At the HSE level, yttrium(III) selenide (P21/m) shows a calculated band gap of 2.31 eV.

At the HSE level, MgMn2F6 (P42/mnm) shows a calculated band gap of 5.21 eV.

At the r2SCAN+rVV10 level, Rb5AgO2S (P4/mmm) shows a calculated band gap of 1.56 eV.

According to HSE, Cs3Sc3SnS8 (R-3m) has a calculated band gap of 1.42 eV.

According to GW (G0W0 from r2SCAN), CdC4N2H4Cl2 (C2/m) has a calculated band gap of 5.30 eV.

According to r²SCAN, BaF4 (R-3m) has a calculated band gap of 2.11 eV.

At the r2SCAN+U+rVV10 level, NiSn2F6 (P-3) shows a calculated band gap of 3.71 eV.

According to HSE, K2TiSb2S6 (C2/m) has a calculated band gap of 1.14 eV.

According to HSE, LiNO2·H2O (P21/c) has a calculated band gap of 4.80 eV.

At the HSE level, K2HoScS4 (P2/m) (remark: 4f levels left out) shows a calculated band gap of 2.97 eV.

According to HSE, KMg2ReN4 (Pmn21) has a calculated band gap of 3.52 eV.

At the HSE level, C22H16N2O14 (P-1) shows a calculated band gap of 3.86 eV.